BiTe (P-3m1), wavelength: 250, thickness: 10
functional: DFT (PBEsol)
R at 250 nm: 48 %
plasmonic figure of merit −ε′/ε″ at 250 nm: 0.92
CIE L*: 92
colour coordinate a*: 0.00
CIE 1976 colour parameter b*: 0.00
chroma: 0.00